First-principles data

single Sc atom on freestanding 1T-ZrS2 monolayer with two S vacancies at nearest sites on opposite faces, adsorption site, 46-atom periodic sheet by HSE06+rVV10 on r²SCAN+rVV10 geometries → E_HOMO − E_vac (atom side) -5.33 eV, lowest unoccupied level relative to vacuum on the atom side -4.86 eV
single Sr atom on freestanding 1T-ZrS2 monolayer with one S vacancy in the top S layer, at its adsorption site for approach from above, sheet supercell of 47 atoms by HSE06+rVV10 on r²SCAN+rVV10 geometries (remark: the spin state depends on the k-mesh) → E_HOMO − E_vac (atom side) -4.32 eV, lowest unoccupied level relative to vacuum on the atom side -4.02 eV
single Fe atom on freestanding monolayer 1H-MoSe2 with one Mo and its six coordinating Se atoms removed, adsorption site, 74-atom periodic sheet by HSE06+rVV10 on r²SCAN+rVV10 geometries → E_HOMO − E_vac (atom side) -5.70 eV, lowest unoccupied level relative to vacuum on the atom side -5.14 eV
one V atom on free-standing monolayer 1H-WSe2 with a vacancy of one W and three of its Se neighbours (cut from the upper face), where it lands from above, in a periodic sheet of 77 atoms by HSE06+rVV10 on r²SCAN+rVV10 geometries → E_HOMO − E_vac (atom side) -5.56 eV, lowest unoccupied level relative to vacuum on the atom side -4.77 eV